Computed values

Crystal & Symmetry & Theory & Result \\
\hline
Pb$_2$MgReO$_6$ & Fm$\bar{3}$m & DFT (r2SCAN) & atomic volume 12.6 Å³ per atom \\
SrLaAlO$_4$ & I4mm & hybrid DFT (HSE06) & net spin moment 0.00 μB/atom \\